{"formula": "amorphous In-Ga-Zn-O (In:Ga:Zn = 4:1:1)", "case": "In atom (bonded to 6 O; to 7 O without the defect; 2.61 Å from the defect) at an O vacancy (charge 0; the missing O was bonded to 3 In and 1 Zn; nearest metals In at 1.9 Å, In at 2.2 Å, Zn at 2.5 Å, In at 2.6 Å and Ga at 3.2 Å)", "xc": "HSE06 on r2SCAN geometries", "remark": "such values missed their lab check, which had only other elements; a learned potential made the glass; the sign means little, as η is near 1", "quadrupole coupling C_Q of ¹¹⁵In [MHz]": -227}
{"formula": "hydroxyl-covered wurtzite-type ZnO(0001) with 5.6 bridged OH groups per nm²", "case": "band of the bend of OH bonded to three Zn (the higher in wavenumber of 2 such; 4 modes per cell) at the reacting site before the step O-H* + HfCl4 → O-HfCl3* + HCl, 1.1 nm² supercell", "xc": "r2SCAN+rVV10", "remark": "such values missed their lab check in r2SCAN+rVV10; the slab has an unscreened polarization field", "harmonic wavenumber of the band's lowest mode [cm-1]": 547, "harmonic wavenumber of the band's highest mode [cm-1]": 593}
{"formula": "step MoO₂I₂* + Al* → MoO₂I* + AlI* on Mo(110) with a preadsorbed Al coverage of 14.3 nm⁻²", "case": "1.12 nm² surface supercell", "xc": "rev-vdW-DF2", "remark": "this method missed its lab check on clean surfaces' barriers; only an estimate, as no saddle converged", "energy of the transition state less that on the clean surface, both relative to the gas [eV]": 2.54}
{"formula": "elementary step Si₃H₈* ⟶ SiH₃SiH₂* + SiH₃* on TaSi₂(101̄2) (Si termination) precovered with 7.9 CH₃O/nm²", "case": "1.53 nm² surface supercell", "xc": "harmonic transition-state theory on optB88-vdW//rev-vdW-DF2", "remark": "the same calculation in rev-vdW-DF2 missed its lab check on clean surfaces' barriers; the surface itself rearranges; the layer rearranges into a lower form than its reference; an adsorbed state may be short-lived; it may split as it lands; the layer has a lower arrangement that the search missed; counts from the reactant's rearranged layer; the top may be too high, as its layer is in a higher form than the reactant's; the search may have missed a lower arrangement of the layer; may include a further rebuilding of the surface; getting through the layer probably has a higher barrier; only an estimate, as no saddle converged", "log10 of the forward rate constant in s⁻¹ (200 °C)": -8.8, "log10 of the forward rate constant in s⁻¹ (300 °C)": -5.6, "log10 of the forward rate constant in s⁻¹ (400 °C)": -3.3}
{"formula": "α-quartz SiO₂", "case": "Ga_Si-Liᵢ complex, charge -1, spin 1/2, about C1 symmetry, nucleus: O with 2 Si at 1.60 to 1.61 Å, 3.35 Å from the atom with the most spin", "xc": "HSE06", "remark": "this charge is never the stable one", "isotropic ¹⁷O hyperfine coupling a [MHz]": -32.1, "axial ¹⁷O hyperfine coupling b (A∥ = a + 2b) [MHz]": -1.96, "quadrupole coupling eQVzz/h of ¹⁷O [MHz]": -5.65, "field-gradient asymmetry η": 0.14, "net spin on the atom (in its Voronoi cell) [electrons]": 0.050, "net s spin on the atom (in its PAW sphere) [electrons]": 0.003}
{"formula": "O vacancy near the interface of HfO₂/SiO₂ on Si(001)", "case": "0.8 Å into the amorphous SiO2 from interface 3, the second interface of SiO2 with HfO2, at a site bonded to 2 Hf + 1 Si, Fermi level at the VBM of Si, against O2 molecules", "xc": "HISS", "remark": "one site in one model; not converged with the cell's size; not checked against measurements", "formation energy (charge +2) [eV]": 5.52}
{"formula": "baddeleyite (ZrO₂)", "case": "C_O-La_Zr complex, charge -1, on the O site with 4 Zr at 2.15 to 2.27 Å, atom: O with 2 Zr at 1.99 to 2.10 Å and 1 La at 2.32 Å, 2.3 Å from the defect", "xc": "r2SCAN ΔSCF", "remark": "such values missed their lab check", "core-level O 1s binding-energy shift (relative to the same site in the perfect crystal) [eV]": -0.59, "core-level O 1s binding-energy shift (relative to the mean over O's sites in the perfect crystal) [eV]": -0.82, "initial-state part of the O 1s shift (relative to the same site in the perfect crystal) [eV]": -0.58, "final-state (screening) part of the O 1s shift (relative to the same site in the perfect crystal) [eV]": -0.01}
{"formula": "non-crystalline In-Ga oxide of metal composition In:Ga = 3:1", "case": "metal with a share of the trapped electrons at an O vacancy holding one H (charge -1; with two electrons trapped on metals)", "xc": "HSE06 ΔSCF on r2SCAN geometries", "remark": "not checked against measurements; a learned potential made the glass; without the cell's charged background, about 0.2 eV higher per unit of positive charge; most sites may ionize in a larger cell; some sites aren't minima in HSE06; some sites include a lasting rearrangement of the glass; most sites are probably less stable than at charge +1", "core-level Ga 2p binding-energy shift (relative to its element's mean in the defect-free film, mean over 8 sites where that is Ga) [eV]": -0.53, "core-level Ga 2p binding-energy shift (relative to its element's mean in the defect-free film, lowest of 8 sites where that is Ga) [eV]": -0.91, "core-level Ga 2p binding-energy shift (relative to its element's mean in the defect-free film, highest of 8 sites where that is Ga) [eV]": -0.12, "core-level In 3d binding-energy shift (relative to its element's mean in the defect-free film, mean over 25 sites where that is In) [eV]": -0.50, "core-level In 3d binding-energy shift (relative to its element's mean in the defect-free film, lowest of 25 sites where that is In) [eV]": -0.89, "core-level In 3d binding-energy shift (relative to its element's mean in the defect-free film, highest of 25 sites where that is In) [eV]": 0.25}
{"formula": "S-substituted monoclinic HfO₂(1̄11) (6.9 S/nm² on O sites, starting from the bare surface)", "case": "recoil ejection of HfS from the surface, HfS with its shared ligands kicked outward normal to the surface, its Hf bonded to 4 surface S atoms and its S atoms making 1 bonds to surface Hf, Hf 1.21 Å under the uppermost atom, 1.31 nm², 0 K", "xc": "r2SCAN", "mean Bader charge of the S bonded to it (before the kick) [e]": -1.16}
{"formula": "orthorhombic CaNiIn₄", "sg": "#63", "xc": "PBEsol + Boltzmann transport", "remark": "the same calculation in r2SCAN missed its lab check", "phonon-limited resistivity at 295 K (along a) [μΩ cm]": 9.25, "phonon-limited resistivity at 295 K (along b) [μΩ cm]": 19.5, "phonon-limited resistivity at 295 K (along c) [μΩ cm]": 14.2, "phonon-limited resistivity at 295 K (averaged over directions) [μΩ cm]": 13.1}
{"formula": "2H-WSe2 (P63/mmc) with Ti on 4.17% of the W sites (6.7×10²⁰ cm⁻³)", "case": "bulk layered crystal, periodic array of neutral dopants, at the undoped r2SCAN+rVV10 lattice, no spin-orbit coupling", "xc": "r2SCAN on r2SCAN+rVV10 geometries", "remark": "not checked against measurements; the sampled k-points may miss some valleys", "Fermi level below the valence band edge (undoped host with as many holes in jellium) [eV]": 0.391}
{"formula": "gaseous RuI(CO)4", "case": "name: tetracarbonyliodoruthenium", "xc": "G0W0@ωB97X-D3(BJ)//ωB97X-D3(BJ)", "remark": "not checked against measurements", "binding energy of occupied level 13 (counted from the highest, with levels of like energy grouped) [eV]": 16.9, "binding energy of occupied level 14 (counted from the highest, with levels of like energy grouped) [eV]": 17.2, "binding energy of occupied level 15 (counted from the highest, with levels of like energy grouped) [eV]": 19.6, "binding energy of occupied level 16 (counted from the highest, with levels of like energy grouped) [eV]": 19.8, "binding energy of occupied level 17 (counted from the highest, with levels of like energy grouped) [eV]": 20.3, "binding energy of occupied level 18 (counted from the highest, with levels of like energy grouped) [eV]": 35.7}
{"formula": "bilayer H-WTe₂ at 0° twist with the stacking sequence AbA BcB", "case": "registry given bottom first, anions in caps", "xc": "LDA", "remark": "not checked against measurements", "valence band maximum relative to the vacuum above [eV]": -4.967, "conduction band minimum relative to the vacuum above [eV]": -3.892}
{"formula": "orthorhombic TiSi₂", "sg": "#70", "case": "free-standing (111) nanofilm (thickness 0.87 nm), a < b < c setting, 14 atomic layers, Si-terminated on both faces with the cut 0.28 Å above the next Si layer, ordered F adlayer of 4.4 atoms/nm² on the top face", "xc": "RPBE on rescaled r2SCAN geometries", "density of states at the Fermi level (per atom of the conductor) [states/(eV atom)]": 0.403}
{"formula": "XeF₂ on Ge(100)-(2×1) where every dimer carries one OH on one atom and one H on the other, the OH always on the same side of the row", "case": "coverage 0.78 per nm², reacted: split into Xe (unbound) and 2 × F (on Ge), 2 Xe-F bonds opened", "xc": "rev-vdW-DF2//r2SCAN+rVV10", "remark": "not checked against measurements; other products may be lower", "reactive adsorption energy from the gas (negative if exothermic) [eV]": -5.03}
{"formula": "Ho-doped m-Hf₀.₅Zr₀.₅O₂ (P21/c), 6.25 cat% Ho, with 1.56% compensating O vacancies", "case": "no applied stress, one SQS realization with cell contents Hf₁₅Zr₁₅Ho₂O₆₃", "xc": "HSE06 on r2SCAN+rVV10 geometries", "remark": "not checked against measurements; 4f levels left out", "highest filled level relative to the polar Pca21 phase's (aligned at the anions) [eV]": 0.04, "lowest empty level relative to the polar Pca21 phase's (aligned at the anions) [eV]": 0.40}